DFT results

Ca2ZnO3 in Cmc21, interstitial Zn
functional: HSE
remark: further charges may be stable
(2+/+) double donor level above the valence band: 2.94 eV
(2+/+) double donor level below the conduction band: 1.13 eV
(+/0) donor level above the valence band: 3.21 eV
(+/0) donor level below the conduction band: 0.86 eV

CuGa2AsSe2 in I-4m2, Ga vacancy
functional: r2SCAN with HSE06 band edges
remark: further charges may be stable
(-/2-) double acceptor level above the valence band: 0.24 eV
(-/2-) double acceptor level below the conduction band: 0.65 eV
(2-/3-) triple acceptor level above the valence band: 0.59 eV
(2-/3-) triple acceptor level below the conduction band: 0.30 eV